Simulation summary

formula, system, method, remark, result
surface reaction NH3* + O* → NH2* + OH* on the Al-terminated NiAl(100) surface, -, harmonic transition-state theory on rev-vdW-DF2, this method missed its lab check on barriers; a lower minimum lies just before the saddle, "log10 of the forward rate constant in s⁻¹ (200 °C, per site at unit coverages) 13.0; log10 of the forward rate constant in s⁻¹ (300 °C, per site at unit coverages) 12.8; log10 of the forward rate constant in s⁻¹ (400 °C, per site at unit coverages) 12.6"
the reaction Rh(EtCp)(cod)* → Rh(cyclo[CCH2CH2CHCHCH2CH2CH])(EtCp)* + H* on Rh(211) precovered with 11.2 H per nm², "1.78 nm² cell, cod: 1,5-cyclooctadiene", harmonic transition-state theory on RPBE//rev-vdW-DF2, "an adsorbate's ring lies on the surface, and has nearly left its metal; the barrier may be too high, as the path starts above the reactants' lowest state; may be too fast, as any rise to the separated fragments isn't counted; the reactant is unbound in this method, so this means little", log10 of the forward rate constant in s⁻¹ (200 °C) 0.8; log10 of the forward rate constant in s⁻¹ (300 °C) 2.9; log10 of the forward rate constant in s⁻¹ (400 °C) 4.4
reaction Ti(N(CH3)2)2Cl* → Ti(N(CH3)2)2* + Cl* on Si/Ti-terminated C54-TiSi2(131) (axes a < b < c), -, harmonic transition-state theory on rev-vdW-DF2, "this method missed its lab check on barriers; the barrier may be too low, as DFT didn't follow the whole path", "log10 of the forward rate constant in s⁻¹ (200 °C) 4.1; log10 of the forward rate constant in s⁻¹ (300 °C) 5.8; log10 of the forward rate constant in s⁻¹ (400 °C) 6.9; log10 of the backward rate constant in s⁻¹ (300 °C, per site at unit coverages) 4.7"
step in which adsorbed CHCHCHCHCO and adsorbed O react to give adsorbed CCHCHCHCO and adsorbed OH on Pt(111), -, harmonic transition-state theory on RPBE//rev-vdW-DF2, -, "log10 of the forward rate constant in s⁻¹ (200 °C, per site at unit coverages) -1.6; log10 of the forward rate constant in s⁻¹ (300 °C, per site at unit coverages) 1.0; log10 of the forward rate constant in s⁻¹ (400 °C, per site at unit coverages) 2.8; log10 of the backward rate constant in s⁻¹ (300 °C, per site at unit coverages) -0.2"